Calculated properties

hybrid DFT (HSE06) predicts that an iridium dopant on a zirconium site in baddeleyite (ZrO2) (charge +3, spin 2, about C1 symmetry, nucleus: Ir with 6 O at 1.86 to 2.00 Å, part of the defect and with the most spin) (remark: transition-metal guests' couplings missed their lab check; much of the isotropic part may be the PAW potential's error; the PAW potential made test molecules' isotropic parts too large; the orbital term is left out, and may be large; the isotropic part lacks core polarization; in a test radical the isotropic part was over 25% off the all-electron value) has a Fermi contact hyperfine coupling of ¹⁹³Ir of -55.7 MHz.